Computed values

formula & system & theory & remark & result \\
\hline
bare Ge(100) with asymmetric dimers in a p(2×2) arrangement & reaction MoO2Cl2 → MoO2Cl* + Cl* (dissociative adsorption), 1.28 nm² supercell & rev-vdW-DF2//r2SCAN+rVV10 & r2SCAN+rVV10 missed its lab check on barriers; its electronic state is in doubt & reverse barrier height E$_{b}$,rev 0.49 eV \\
clean (0001) face of beta-Si$_{3}$N$_{4}$ & etch step PF3(g) → F (on 1 Si) + PF2 (on 1 N and 1 Si) (PF3 breaking its P-F bond), cell area 1.50 nm² & HSE06-D3(BJ)//r2SCAN+rVV10 & not checked against measurements; a barrierless path may exist; the path starts from an adduct; the saddle covers only a later part of the step; the saddle covers only part of the step; the surface is metastable, as it has a lower form & back-reaction barrier 3.10 eV \\